Computed values

When a Ru_In center in cubic indium monoarsenide (space group F-43m) is calculated with DD-RSH-CAM (remark: a lower state may be missing; this method missed its lab check), the highest stable charge q is 1 e and the minimum stable charge q_min is 0.00 e. When an In atom (bonded to 5 O; 3.96 Å from the defect) (the lower in coupling of 2 such) at an O vacancy (charge 0; the missing O was bonded to 3 In; nearest metals In at 1.9 Å, In at 2.4 Å, In at 3.1 Å, In at 3.7 Å and In at 3.8 Å) in am-In2O3 is calculated with r²SCAN (remark: such values missed their lab check, which had only other elements; a learned potential made the glass; the structure isn't a minimum in HSE06; it may ionize in a larger cell; includes a lasting rearrangement of the glass), the quadrupole coupling constant C_Q of ¹¹⁵In is 144 MHz and the η (EFG) is 0.85. When an O atom (bonded to 2 In, 1 Ga and 1 Zn; 3.28 Å from the defect) at an O vacancy (charge +2; the missing O was bonded to 2 In, 1 Ga and 1 Zn; nearest metals Zn at 2.2 Å, Ga at 2.4 Å, In at 2.4 Å, In at 2.6 Å and Zn at 3.5 Å) in amorphous phase of In-Ga-Zn-O with 2:1:1 cation stoichiometry is calculated with HSE06 on r²SCAN geometries (remark: such values missed their lab check; a learned potential made the glass), the oxygen-17 quadrupolar coupling C_Q is 4.37 MHz. When a parallel bilayer of boron phosphide on WS2 in AbA Ca stacking (stacking listed bottom to top, anions in uppercase, layers strained to a common in-plane lattice constant) is calculated with optB86b-vdW (remark: not checked against measurements; sensitive to the choice of valence shells), the energy relative to AbA Bc stacking is 40.35 meV per unit cell and the interlayer distance between facing atomic planes is 3.558 Å. When the Li_Zn–V_Zn center in wurtzite zinc monoxide (space group P6_3mc) (charge -2, spin 1/2, about C1 symmetry, nucleus: Zn with 4 O at 1.93 to 1.99 Å, 3.48 Å from the atom with the most spin) is calculated with r²SCAN on HSE06 geometries, the eQV_zz/h (⁶⁷Zn) is -8.99 MHz and the ∫(ρ↑ − ρ↓) dV over the atom's Voronoi cell is -0.001 electrons. We ran r²SCAN on an O atom (bonded to 2 Ga and 1 Zn; 3.79 Å from the defect) at an O vacancy (charge +2; the missing O was bonded to 1 In, 1 Ga and 1 Zn; nearest metals Zn at 2.4 Å, In at 2.5 Å, Ga at 2.7 Å, Zn at 3.0 Å and In at 3.2 Å) in low-density amorphous InGaZnO4 (5.53 g/cm³) (remark: such values missed their lab check; a learned potential made the glass) and found that its oxygen-17 quadrupolar coupling C_Q is 5.44 MHz and its η (EFG) is 0.56. When the gas-phase dissociation HfOCl → HfO + Cl is calculated with B2GP-PLYP-D3(BJ)//ωB97X-D3(BJ) (remark: not checked against measurements), the bond dissociation energy (BDE) at 0 K is 4.26 eV. We ran r²SCAN on oxygen vacancy near the a-Al2O3/a-InGa3Zn2O8 interface (1.2 Å into the amorphous Al2O3 from interface 1, total charge +1, reaction: H in the O vacancy → the vacancy + H on a nearby anion) (remark: one path at one site in one model; not checked against measurements) and found that its forward reaction barrier is 1.34 eV, its reverse energy barrier is 1.05 eV and its reaction energy is 0.29 eV. We ran rev-vdW-DF2//r²SCAN+rVV10 on the reaction Si* + Htfac(g) → Si(tfac)* + H* (on O) (tfac = trifluoroacetylacetonate) at a top Si atom (originally bonded to 4 O) on amorphous SiO2 at a free-OH density of 1.4 nm⁻² (1.45 nm² supercell) (remark: not checked against measurements; one patch of a glass that a learned potential made; the site is in a strained three-membered ring; the surface is metastable, as it has a lower form) and found that its ΔE_rxn for the ligand-uptake step is -1.20 eV. We ran rev-vdW-DF2 on adsorbed HF on a bare β-Mo2N (001) surface (non-dissociative adsorption, θ = 0.69 nm⁻²) (remark: the surface is metastable, as it has a lower form) and found that its minimum F-Mo distance between adsorbate F and surface Mo is 2.42 Å. We ran harmonic transition-state theory on RPBE//rev-vdW-DF2 on the ligand-loss step Al(N(CH3)2)Br_ads → AlBr_ads + N(CH3)2_ads on the Al/Sc-terminated Al3Sc(111) slab (remark: no saddle was found on the path) and found that its decadic logarithm of the forward rate coefficient in s⁻¹ at 200 °C is 8.8, its decadic logarithm of the forward rate coefficient in s⁻¹ at 300 °C is 9.9, its decadic logarithm of the forward rate coefficient in s⁻¹ at 400 °C is 10.6 and its lg(k_rev/s⁻¹) at 300 °C, site-normalised, unit coverages is 12.2. We ran vdW-DF2 on H2S adsorbed on bare θ-TaN(0001), ending in Ta (coverage 1.12 per nm², intact) (remark: the surface is metastable, as it has a lower form; at best metastable, as a reacted form is lower in r2SCAN+rVV10) and found that its minimum S-Ta distance between adsorbate S and surface Ta is 2.56 Å. When an N atom (bonded to 5 Ti at 2.11 to 2.16 Å; in the electrode's outer plane) in a stack of amorphous Ta2O5 between TiN(001) electrodes with 5.2 more O per nm² is calculated with PBEsol ΔSCF on r²SCAN geometries (remark: atoms' shifts narrowly missed their lab check; one small model of the interface), the EB(N 1s) relative to EF, calibrated to one measured peak is 396.66 eV, the N 1s binding energy shift relative to the average peak position in the electrode interior is -0.81 eV, the N 1s core-level shift in the initial-state approximation, referenced to the mean line inside the electrode is -0.69 eV and the final-state component of the N 1s CLS (vs. mean line in the electrode interior) is -0.12 eV. When the gas-phase dissociative ionization e⁻ + W(iPr)F5 → W(iPr)F4⁺ + F + 2 e⁻ is calculated with r²SCAN-D4//ωB97X-D3(BJ) (remark: not checked against measurements), the 0 K thermochemical limit for the reaction is 12.33 eV. We ran HSE06 on r²SCAN geometries on GaAs (F-43m) with a substitutional bismuth concentration of 1.4×10²¹ cm⁻³ (6.25% of the arsenic sublattice) (periodic neutral impurities, r2SCAN lattice of the undoped host, spin-orbit coupling neglected) (remark: this method missed its lab check) and found that its calculated Δ(EC − EV) on doping for the host-like band edges is -0.109 eV. When CaGa (space group Cmcm) (r2SCAN-relaxed structure, a < c < b) is calculated with PBEsol (remark: the lattice has imaginary phonons at 295 K in one or more functionals), the vF (Fermi-surface average) is 5.91 ×10⁵ m/s. We ran HSE06+D3(BJ)//r²SCAN+rVV10 on a single Ir adatom on Si(100)-(2×1), with one OH and one H on each dimer, and every OH on the same side of the row (surface reactions not excluded) (remark: the same calculation in r2SCAN+rVV10 missed its lab check; an atom lies within the surface; it reacts with the surface, and a lower structure may well be missing) and found that its −E_ads, relative to the free atom (positive for stable adsorption) is 5.73 eV. When [Pd(NO3)(H2O)3]⁺(aq) (square planar, singlet, ligand bound by 1 O; ligand, in any protonation state: nitrate) is calculated with ωB97M-V/SMD//B3LYP-D4 with no outer waters, the Wiberg bond order of the Pd–O bond to the ligand is 0.39, the lowest Pd–OH2 Wiberg bond index is 0.30 and the max Wiberg BO for Pd–aqua bonds is 0.33. We ran rev-vdW-DF2 on the reaction BHN(C(CH3)(NCH3))(CH3)* → BN(C(CH3)(NCH3))(CH3)* + H* on Ni(111) and found that its transition-state B–H bond length for the bond being broken is 1.62 Å, its imaginary frequency of the transition state (magnitude, rigid slab) is 488 cm-1, its net atomic Bader charges summed over the adsorbate in the transition state is -0.01 e and its ZPE difference between transition state and initial state is -0.09 eV. When D022 titanium trialuminide (Strukturbericht D0_22, monocrystalline, zero surface specularity, mean over crystallographic orientations) is calculated with RPBE + a Boltzmann size-effect model (remark: not checked against measurements; its bulk resistivity comes from a calculation that missed its lab check), the 295 K resistivity of a 5 nm-thick film is 24.2 μΩ cm, the 295 K resistivity of a 10 nm-thick film is 17.7 μΩ cm, the 295 K resistivity of a 20 nm-thick film is 14.2 μΩ cm and the 295 K resistivity of a 50 nm-thick film is 12.1 μΩ cm. When a Hf atom (in C4H14HfN3; bonded to 3 N, and to 2 N of the surface) of the adsorbed product of the step N-Hf(NMe2)3* + NH3 → N-Hf(NH2)(NMe2)2* + HNMe2 (earlier: Hf(NMe2)4 binds at N-H and loses NMe2 as HNMe2) on NH2- and NH-covered beta-phase Si3N4(0001) (6.0 and 6.0 per nm², respectively) (adsorption density 0.67 nm⁻²) is calculated with r²SCAN ΔSCF on r²SCAN+rVV10 geometries (remark: its lab check passed, but had no case like this; its calibration, in a metal, may not carry over; the product may have lower forms; less sure for a transition metal in a compound), the binding energy Eb of the hafnium 4f7/2 level with respect to the vacuum level of the surface without adsorbates (calibrated to one measured line) is 19.08 eV. When rock salt Al0.67Sc0.33N with Si on 18.8% of the cation sites and compensating vacancies on 6.25% of the cation sites (stress-free, one quasi-random Al20Sc16Si9N48 cell) is calculated with HSE06 on r²SCAN+rVV10 geometries (remark: not checked against measurements), the valence band offset relative to the wurtzite phase (anion-aligned) is 0.02 eV and the conduction-band offset relative to the wurtzite phase, aligned at the anions is -0.50 eV. We ran ωB97M-V//PBE0-D3(BJ) on the gas-phase reaction SbH3 + H2O → SbH2(OH) + H2 (remark: not checked against measurements; the barrier from the reactants' complex may be much higher) and found that its one-step activation enthalpy at 298 K relative to the separated reactants is 170.9 kJ/mol, its ΔG‡ (298 K, 1 bar), one step, relative to separated reactants is 210 kJ/mol, its ΔG‡ (500 K, 1 bar), one step, relative to separated reactants is 237 kJ/mol and its ΔG‡ (700 K, 1 bar), one step, relative to separated reactants is 264 kJ/mol. When the gas-phase dissociative electron attachment e⁻ + Co(CO)2(NO)(PH3) → Co(CO)2(NO)⁻ + PH3 is calculated with ωB97M-V//ωB97X-D3(BJ) (remark: not checked against measurements; spin-contaminated), the 0 K thermochemical limit for the reaction is -0.49 eV.